First-principles data

Task: estimate the PBEsol on r2SCAN geometries result for a Bi atom occupying a Ru lattice site (Bi<sub>Ru</sub>) in Ru<sub>2</sub>Al<sub>3</sub> (No. 139) (rich limits from the elemental reference phases or the onset of spontaneous vacancy formation, neglecting secondary compound phases) (remark: not checked against measurements).
Answer: heat of solution of bulk bismuth at the Ru-rich limit 4.05 eV and heat of solution of bulk bismuth at the Al-rich limit 2.37 eV

Q: What does DFT-HSE06 give for a Ru atom occupying a Bi lattice site (Ru<sub>Bi</sub>) in ferroelectric SBT?
A: The closest ruthenium–oxygen distance, charge state -1 is 1.99 Å and the distance of the Ru atom from the lattice site, charge -1 is 0.45 Å.

Task: estimate the DFT-r2SCAN result for Mn incorporated on the Si sublattice where Si-terminated CoSi<sub>2</sub>(111) meets N-terminated WC-type TaN(0001) in a coincidence lattice (most stable site, solute coverage 1 atom per 0.86 nm², 7:12 coincidence cell, 10.9° rotation, TaN strained -2.2% and -2.2%) (remark: an idealized interface, with no sites tried inside the TaN; a lower structure may exist; the clean interface may be only metastable).
Answer: Voronoi polyhedral volume of the Mn solute atom 10.6 Å³

Q: What does DD-PBE0 on HSE06 geometries give for a Pd atom occupying a Zn lattice site (Pd<sub>Zn</sub>) in wurtzite zinc(II) oxide (No. 186) (charge +1, spin 3/2, about C3v symmetry, nucleus: O with 3 Zn at 2.01 Å and 1 Pd at 2.06 Å, 2.06 Å from the atom with the most spin)?
A: The isotropic hyperfine interaction with the oxygen-17 nucleus is -23.7 MHz, the electron–nuclear dipolar coupling constant T for ¹⁷O (A∥ = A<sub>iso</sub> + 2T) is -11.6 MHz, the quadrupolar coupling constant χ of oxygen-17 is -3.57 MHz and the net unpaired spin inside the atomic Voronoi polyhedron is 0.282 electrons.

Task: estimate the r2SCAN with HSE06 band edges result for a Mo interstitial defect (Mo<sub>i</sub>) in cubic strontium titanium oxide (remark: a lower state may be missing; less sure for a partly filled d or f shell; the host's gap is unsure).
Answer: transition level ε(+5/+4) measured from the VBM 1.96 eV, transition level ε(+5/+4) measured down from the CBM 1.37 eV and transition level ε(+4/+2) measured down from the CBM 0.67 eV

Task: estimate the binary-encounter-Bethe (BEB) theory on G0W0 levels//ωB97X-D3(BJ) result for gaseous ScCl3(NH3) (name: amminetrichloroscandium) (remark: not checked against measurements).
Answer: electron-impact total ionization cross section (TICS) at 12 eV 0.269 Å², electron-impact total ionization cross section (TICS) at 15 eV 2.97 Å², electron-impact total ionization cross section (TICS) at 20 eV 7.05 Å², electron-impact total ionization cross section (TICS) at 30 eV 12.4 Å², electron-impact total ionization cross section (TICS) at 50 eV 16.5 Å² and electron-impact total ionization cross section (TICS) at 70 eV 17.1 Å²

Q: What does rev-vdW-DF2//r2SCAN+rVV10 give for the etch step *AuF + *F → AuF2(g) (the Au is an adatom, and takes F from the terrace) on Au(111) whose terrace holds 3.4 F atoms per nm² (in-plane supercell area: 1.16 nm2) (remark: not checked against measurements; its electronic state is in doubt; the open-shell product is less sure)?
A: The max_(i<j) (E<sub>j</sub> − E<sub>i</sub>) along the reaction path, including desorption is 2.24 eV.

Task: estimate the rev-vdW-DF2//r2SCAN+rVV10 result for BCl<sub>3</sub> on clean Ge(111)-(2×2) with adatoms and rest atoms (molecularly adsorbed at 0.60 per nm²) (remark: the same calculation in r2SCAN+rVV10 missed its lab check; at best metastable, as a reacted form is lower in r2SCAN+rVV10).
Answer: adsorption energy (negative if bound) -0.86 eV

Task: estimate the DFT-r2SCAN result for a Ga atom (bonded to 4 O; 3.96 Å from the defect) at an O vacancy holding two H (charge 0; as two H on metals; the missing O was bonded to 3 In and 1 Ga; nearest metals Ga at 1.9 Å, In at 2.3 Å, In at 2.4 Å, In at 2.8 Å and Zn at 3.3 Å) in amorphous InGaZnO<sub>4</sub> with a low mass density of 5.53 g cm⁻³ (remark: such values missed their lab check; a learned potential made the glass; includes a lasting rearrangement of the glass).
Answer: gallium-71 quadrupolar coupling C_Q 10.9 MHz and η (EFG) 0.78

Q: What does DFT-HSE06 give for V_O near the a-La<sub>2</sub>O<sub>3</sub>/a-SiO<sub>2</sub> interface (at a depth of 0.8 Å in amorphous La<sub>2</sub>O<sub>3</sub> from interface 2, with 3 La and 1 Si nearest neighbors) (remark: one site in one model; shallow levels aren't counted; the defect moves or rebonds away from this site; a nearby site is lower; a lower state of another sort isn't counted; a lower structure may be missing)?
A: The equilibrium trap charge state with E<sub>F</sub> at E<sub>v</sub> of a-La<sub>2</sub>O<sub>3</sub> is 2 e and the thermodynamically stable charge state for E<sub>F</sub> at the a-La<sub>2</sub>O<sub>3</sub> CBM is 0.00 e.

Task: estimate the DFT-HSE06 result for a Nb atom occupying a Zn lattice site (Nb<sub>Zn</sub>) in sphalerite (zinc(II) sulfide).
Answer: closest niobium–sulfur distance, charge state +3 2.28 Å, distance of the Nb atom from the lattice site, charge +3 0.06 Å, closest niobium–sulfur distance, charge state +2 2.35 Å, distance of the Nb atom from the lattice site, charge +2 0.06 Å, closest niobium–sulfur distance, charge state +1 2.39 Å and distance of the Nb atom from the lattice site, charge +1 0.05 Å

Q: What does ωB97M-V//ωB97X-D3(BJ) give for the bimolecular gas-phase exchange Rh(CH<sub>3</sub>)<sub>2</sub>Cl + Al(CH<sub>3</sub>)<sub>3</sub> → Rh(CH<sub>3</sub>)<sub>3</sub> + Al(CH<sub>3</sub>)<sub>2</sub>Cl (remark: not checked against measurements)?
A: The H(products) − H(reactants) at 298 K is -87.9 kJ/mol, the reaction free energy ΔG at 100 °C and 1 bar is -85.0 kJ/mol, the reaction free energy ΔG at 200 °C and 1 bar is -84.6 kJ/mol, the reaction free energy ΔG at 300 °C and 1 bar is -84.1 kJ/mol and the reaction free energy ΔG at 400 °C and 1 bar is -83.7 kJ/mol.